DFT results

Within HSE06+MBD-FI (on r2SCAN+rVV10's structures, with its gain from restacking), beta-GaS (P63/mmc) (scheme: MBD-FI, parts: layers) is found to have a HSE06 exfoliation energy per unit area with many-body dispersion (MBD-FI) of 12.6 meV Å⁻².

Within the study of a defect (r2SCAN+rVV10, against HSE06's band edges), a H interstitial defect (H_i) in Tl5Nb2S4Cl9 (Immm, no. 71) is found to have an energy of formation of the defect with the Fermi energy at the gap centre, in the growth limit that favours it of 1.05 eV.

Y2MoO6 (P212121) was studied in r2SCAN+U, where its ΔH_f equals -3.15 eV per atom.

Within RPBE, the (131) surface of DyNiSi2 (Cmcm) is found to have a H adsorption energy (RPBE) of -0.14 eV, a DFT-RPBE CO adsorption energy of -1.40 eV and a relative adsorption energy E_ad(H) − E_ad(CO) at the RPBE level of 1.26 eV.

Ca3Au2Bi2 (Immm, no. 71) was studied in r2SCAN+rVV10, where its K_0 equals 49 GPa.

Within r2SCAN meta-GGA, the W2Al (2 1 0) surface (P42/mnm, no. 136) is found to have an E_surf of 2.86 J/m2.

CaZr2Rh3 (P4/mmm, no. 123) was studied in r2SCAN meta-GGA, where its ΔH_f equals -0.77 eV per atom.

Within r2SCAN meta-GGA, benitoite-type BaTiGe3O9 is found to have a K_0 of 105 GPa.

CsBaNbSe4 (P21/m, no. 11) was studied in HSE06 hybrid DFT, where its computed E_g (direct) equals 2.66 eV.

Co4Al20C (P-42m, no. 111) (spin polarisation off) was studied in r2SCAN meta-GGA, where its volume equals 15.2 Å^3/atom.

the CaNi3Al2 (11-21) surface (P6/mmm, no. 191) (spin polarisation off) was studied in r2SCAN+rVV10, where its work function Φ equals 4.08 eV.

Within r2SCAN meta-GGA, TmNb2B6 (P6/mmm, no. 191) is found to have a D_calc of 7.87 g/cm^3, a formation energy with respect to competing phases of -2 meV per atom and a DOS at the Fermi level of 0.21 per eV per atom.

Within r2SCAN meta-GGA, NaMg31Ge16 (I-43m, no. 217) is found to have a shear modulus G of 44 GPa and a modulus of elasticity of 104 GPa.

Li2AgIn2 (R-3m, no. 166) was studied in r2SCAN meta-GGA, where its shear modulus G equals 25 GPa and its modulus of elasticity equals 64 GPa.

Interstitial P in Mg2C3 (Pnnm) was studied in r2SCAN, against HSE06's band edges, where its acceptor energy level E_A measured from the top of the valence band equals 1.28 eV and its depth of the deepest CTL from the closest band edge equals 1.14 eV.

Within r2SCAN meta-GGA, a neutral N-site vacancy (V_N) in Ti2ON2 (P1, no. 1) (μ_N at the N-rich limit) is found to have an E_form of 1.97 eV.